Simulation summary

Compound; System; Functional; Remark; Mean initial-state O 1s binding-energy shift (relative to the same atoms without the defect) [eV]
InGaZnO4 (amorphous, quench rate = 270 K/ps); "13 O atoms (those within 4 Å of the defect) at an O vacancy holding one H (charge -1; as H on metal; the missing O was bonded to 1 In, 1 Ga and 2 Zn; nearest metals Ga at 1.9 Å, Zn at 2.1 Å, In at 2.3 Å, Ga at 2.4 Å and Zn at 2.5 Å)"; r2SCAN; "not checked against measurements; a learned potential made the glass; metals trap two of the electrons, and in HSE06 such forms are almost never as stable as charge +1; without the cell's charged background, about 0.2 eV higher per unit of positive charge"; 0.13